Computed values

compound, space group, system, theory, E_b^BSE (lowest singlet exciton) [eV], first bright exciton energy above S_1 [meV], total oscillator strength of the lowest bright exciton [per nm³], lowest bright exciton oscillator strength for optimally polarised light [per nm³], singlet–triplet energy gap ΔE_ST [meV]
Cl4 Ge1 Si1, Amm2, -, the Bethe-Salpeter equation (on r2SCAN's bands), 1.022, 0.000, 2.45, 7.4, 170.8
Cs2AgScCl6, Fm-3m, gap: HSE06, the Bethe-Salpeter equation (on r2SCAN's bands), 0.991, 40, 0.71, 0.7, 210.3